Simulation summary

Mn(CO)5Br in solid form (4 formula units per primitive unit cell of the Pnma molecular crystal) was studied in rev-vdW-DF2, where its average Mn-Br bond distance equals 2.527 Å, its average Mn-C bond distance equals 1.845 Å, its shortest Br···C contact between neighbouring molecules equals 3.56 Å, its shortest O···C contact between neighbouring molecules equals 3.21 Å, its smallest intermolecular O–O separation equals 3.07 Å and its shortest Br···Mn contact between neighbouring molecules equals 4.25 Å.